With RPBE, we obtain for YCo₂B₂ in I4/mmm (remark: not checked against measurements) a (ρ₀λ)_a, constant mean free path of 18.5 ×10⁻¹⁶ Ω m², a (ρ₀λ)_c, constant mean free path of 10.0 ×10⁻¹⁶ Ω m² and a directionally averaged resistivity–mean free path product, constant-λ approximation of 14.4 ×10⁻¹⁶ Ω m².

Calculations on the gas-phase dissociation Cl2O⁺ → ClO⁺ + Cl with ωB97M-V//ωB97X-D3(BJ) (remark: not checked against measurements) yield a dissociation energy D_0 of 1.52 eV.

With r2SCAN on r2SCAN+rVV10 geometries, we obtain for a C atom (in C10H25HfN2O; bonded to 3 H and C; one of 5 alike) of the adsorbed product of the step O-Hf(NEtMe)3* + tBuOH → O-Hf(NEtMe)2(OtBu)* + HNEtMe (earlier: Hf(NEtMe)4 binds at O-H and loses NEtMe as HNEtMe) on α-cristobalite SiO₂(101) with 4.9 Q³ silanols/nm² (coverage 0.61 per nm²) (remark: the product may have lower forms) a ground-state q_Bader(C) of 0.02 e, a Bader charge on core-ionised C, counting the hole's positive charge of -1.13 e, a number of electrons gained by the adsorbate on core-hole formation from Bader analysis, which overestimates the charge transfer of 0.06 and a range (max − min) of C 1s shifts over like atoms in the initial-state approximation of 0.41 eV.

With HSE06 on r2SCAN geometries, we obtain for an O atom (bonded to 2 In, 1 Ga and 1 Zn; 2.55 Å from the defect) at interstitial H (charge +1; as a hydroxyl; nearest metals Zn at 2.2 Å, In at 2.6 Å, Ga at 2.7 Å, In at 2.8 Å and Ga at 2.9 Å) in InGaZnO₄ in the amorphous state (remark: such values missed their lab check; a learned potential made the glass) an oxygen-17 quadrupolar coupling C_Q of -3.54 MHz.